First-principles data

At the GGA-PBEsol level, Al3Ge (Pm-3m) (remark: doubtful) shows a mean Fermi velocity ⟨vF⟩ of 9.878 10⁵ m/s.
At the SevenNet-l3i5 (machine-learned potential) level, tetragonal MgNi2Ga (P4/mmm, no. 123) (using the MgPd2Ga cell parameters) (remark: without LO-TO splitting) shows a maximum zone-center phonon frequency (no LO-TO splitting) of 234 1/cm.
At the PET-OMat-S (machine-learned potential) level, hexagonal AgF (P6_3/mmc, no. 194) ((0001) plane strained biaxially by +2.4%) (remark: without LO-TO splitting) shows a maximum zone-center phonon frequency (no LO-TO splitting) of 285 1/cm.
At the GGA-PBEsol level, double perovskite Cs2NaInF6 shows a formation enthalpy of -2.76 eV atom⁻¹.
At the r²SCAN level, trigonal CsRbAg2Te2 (P-3m1, no. 164) (remark: without LO-TO splitting) shows a maximum zone-center phonon frequency (no LO-TO splitting) of 128 1/cm.
According to revTPSS, SrAu4Ag (F-43m) has a formation enthalpy of -0.34 eV atom⁻¹.
According to r2SCAN+D3(BJ)-ATM, rhombohedral Na2AgScCl6 (R-3, no. 148) has a directionally averaged hole effective mass (harmonic mean) of 1.710 m_e, a highest zone-center phonon frequency of the computed cell of 293.1 1/cm and a formation energy referenced to the R-3 phases of Na3ScCl6 and Ag3ScCl6 of 5.353 meV per atom.
According to HISS, SrYIr4 (F-43m) has a V/N of 18.1 Å³ per atom.